First-principles data

With r2SCAN shifted to the HSE06 gap, we obtain for tetragonal Ag2MgGeS4 (No. 82) a refractive index at 589 nm (across c) of 2.52 and a refractive index at 589 nm (along c) of 2.48.
With r2SCAN+U shifted to the HSE06 gap, we obtain for monoclinic AuCr(SO4)2 (No. 12) a refractive index at 589 nm (at 40° from a) of 1.77, a refractive index at 589 nm (at 6° from b) of 1.78 and a refractive index at 589 nm (at 50° from c) of 1.83.
With r2SCAN shifted to the HSE06 gap, we obtain for monoclinic Cu2HfTeSe2 (No. 12) a refractive index at 589 nm (perpendicular to the bc plane) of 3.44, a refractive index at 589 nm (along b) of 3.56 and a refractive index at 589 nm (along c) of 3.74.
With r2SCAN+rVV10 shifted to the HSE06 gap, we obtain for triclinic C11H14Cl2N2Sn (No. 2) a refractive index at 589 nm (at 38° from c) of 1.66, a refractive index at 589 nm (at 19° from b) of 1.89 and a refractive index at 589 nm (at 28° from a) of 2.03.
With r2SCAN shifted to the HSE06 gap, we obtain for La7Nb3W4O30 (P-1) a refractive index at 589 nm (at 18° from b) of 2.17, a refractive index at 589 nm (at 45° from c) of 2.18 and a refractive index at 589 nm (along a) of 2.32.
Calculations on hexagonal K3TaF8 (No. 186) with r2SCAN shifted to the HSE06 gap yield a refractive index at 589 nm (across c) of 1.48 and a refractive index at 589 nm (along c) of 1.49.
With r2SCAN+U shifted to the HSE06 gap, we obtain for tetragonal spinel CuCr2O4 a refractive index at 589 nm (across c) of 2.80 and a refractive index at 589 nm (along c) of 3.29.
Calculations on rhombohedral Na2HF (No. 166) with r2SCAN shifted to the HSE06 gap yield a refractive index at 589 nm (across c) of 1.52 and a refractive index at 589 nm (along c) of 1.48.